{"compound": "VPBr", "system": "sheet, +2% biaxial strain in its plane", "method": "DFT-HSE06", "remark": "doubtful: a missing or small moment may come from starting with too little spin, or none", "largest local magnetic moment (spin contribution) [Bohr magnetons]": 0.000}
{"compound": "F4MgMn", "space_group": "Cmmm", "system": "+3% uniaxial deformation along [010], cell otherwise fixed", "method": "DFT-HSE06", "largest local magnetic moment (spin contribution) [Bohr magnetons]": 4.653}
{"compound": "MnSbSe2I", "space_group": "C2/m", "system": "spins ferromagnetic", "method": "WC", "largest local magnetic moment (spin contribution) [Bohr magnetons]": 4.208}
{"compound": "C4Si3V", "space_group": "P3m1", "method": "HSE03", "largest local magnetic moment (spin contribution) [Bohr magnetons]": 0.809}
{"compound": "CdCo3O4", "space_group": "P3m1", "method": "HSE03", "remark": "not the ground state", "largest local magnetic moment (spin contribution) [Bohr magnetons]": 2.517}
{"compound": "Mn2PI", "space_group": "P3m1", "method": "HSE03", "largest local magnetic moment (spin contribution) [Bohr magnetons]": 4.098}
{"compound": "Cl4MnNi", "system": "2D sheet", "method": "r2SCAN+rVV10", "largest local magnetic moment (spin contribution) [Bohr magnetons]": 4.423}
{"compound": "O8TaTi2V", "space_group": "Cm", "method": "DFT-r2SCAN", "largest local magnetic moment (spin contribution) [Bohr magnetons]": 1.762}